Neutral v_Mo (site 1 of 2) in hexagonal WMo4N5 (space group P-6m2) (40 atoms/cell) was studied in PBEsol, where its DOS near E_F (about ±0.4 eV) equals 0.499 states/eV per atom.
Neutral v_Zn in tetragonal CaAg2Zn2 (space group I4/mmm) (25 atoms/cell) was studied in r²SCAN+D3(BJ)-ATM, where its DOS near E_F (about ±0.4 eV) equals 0.426 states/eV per atom.